Simulation summary

Q: What does r²SCAN give for Si on Ga's site next to a vacancy of O in InGaZnO4 [P2/m] (Ga and Zn ordered in rows, charge +1, C1 but nearly Cs symmetry)?
A: The average distance between the defect Si atom and 4 neighboring O atoms is 1.645 angstrom and the total spin magnetic moment is 0 μB.